| Formula | System | Functional | Remark | Thermochemical threshold energy at 0 K [eV] |
|---|---|---|---|---|
| gas-phase dissociative electron attachment e⁻ + B(allyl)Cl2 → B(allyl)Cl + Cl⁻ | - | B2GP-PLYP-D3(BJ)//ωB97X-D3(BJ) | not checked against measurements | 1.06 |
| dissociative ionization of gaseous SnF by electron impact to give Sn + F⁺ + 2 e⁻ | - | r²SCAN-D4//ωB97X-D3(BJ) | not checked against measurements; an atom's spin-orbit lowering may be too small | 22.50 |
| gas-phase dissociative electron attachment e⁻ + Hf(NMe2)3 → Hf(NMe2)2⁻ + NMe2 | - | ωB97M-V//ωB97X-D3(BJ) | not checked against measurements | 3.72 |
| gas-phase dissociative ionization e⁻ + Ir(C5Me5)(C2H4) → Ir(C5Me5)⁺ + C2H4 + 2 e⁻ | - | r²SCAN-D4//ωB97X-D3(BJ) | not checked against measurements | 8.71 |
| the gas-phase dissociative electron attachment e⁻ + NiBr2 → NiBr⁻ + Br | - | CCSD(T)//ωB97X-D3(BJ) | not checked against measurements; a ground state's spin is unsure | 1.85 |
| gas-phase dissociative electron attachment e⁻ + InMe(OSiMe3) → InMe⁻ + OSiMe3 | - | B2GP-PLYP-D3(BJ)//ωB97X-D3(BJ) | not checked against measurements | 2.64 |
| gas-phase reaction e + H2NCH2CH2NH2 → NH2⁺ + NH2CH2CH2 + 2e | parent molecule: ethylenediamine | ωB97M-V//ωB97X-D3(BJ) | - | 14.77 |
| the gas-phase dissociative electron attachment e⁻ + SiHMe2 → SiHMe⁻ + CH3 | - | r²SCAN-D4//ωB97X-D3(BJ) | not checked against measurements | 1.91 |
| dipolar dissociation (DD) channel e⁻ + SiOCl2 → Cl⁻ + [SiOCl]⁺ + e⁻ (gas phase) | - | CCSD(T)//ωB97X-D3(BJ) | not checked against measurements | 10.04 |
| gas-phase dissociative ionization e⁻ + Zr(OMe)3(SMe) → Zr(OMe)2(SMe) + OCH3⁺ (rearranged) + 2 e⁻ | - | ωB97M-V//ωB97X-D3(BJ) | not checked against measurements | 12.06 |
| dissociative electron attachment to gas-phase TaO2I yielding I⁻ and TaO2 | - | r²SCAN-D4//ωB97X-D3(BJ) | not checked against measurements | 0.19 |
| gas-phase ion-pair formation e⁻ + CuCp(OH) → Cu(OH)⁻ + Cp⁺ + e⁻ | - | ωB97M-V//ωB97X-D3(BJ) | not checked against measurements; the double hybrid and the other functionals disagree | 9.48 |
| gas-phase DI channel e⁻ + FeBr2(CO) → 2e⁻ + FeBr(CO)⁺ + Br | - | r²SCAN-D4//ωB97X-D3(BJ) | not checked against measurements | 11.32 |
| dissociative attachment of a free electron to BeF2 (gas phase, products BeF⁻ and F) | - | ωB97M-V//ωB97X-D3(BJ) | not checked against measurements | 6.06 |
| dipolar dissociation (DD) channel e⁻ + FeI(CO)4 → I⁻ + [Fe(CO)4]⁺ + e⁻ (gas phase) | - | r²SCAN-D4//ωB97X-D3(BJ) | not checked against measurements; a ground state's spin is unsure | 6.92 |
| the gas-phase dissociative ionization e⁻ + Hf(NH2)(NMe2)3 → Hf(NMe2)3⁺ + NH2 + 2 e⁻ | - | PBE0-D3(BJ)//ωB97X-D3(BJ) | not checked against measurements | 9.71 |